{"compound": "Ir(C2H4)* on Al/Ir-terminated IrAl(110) precovered with 5.9 AlCl/nm²", "system": "1.02 nm² cell", "method": "rev-vdW-DF2", "remark": "this method missed its lab check on clean surfaces", "formation energy E_f with respect to solid iridium and gaseous CH4 and H2 [eV]": 0.46, "change in adsorption energy relative to the clean surface (positive = weaker binding) [eV]": -1.83}